First-principles data

[DFT (PBE)] PtPdSi(110) surface (F-43m, No. 216), slab thickness = 4.1 Å: mean distance to the nearest neighbour = 2.424 Å, distance between the film's outermost nuclei = 2.183 Å, shortest distance between two atoms = 2.403 Å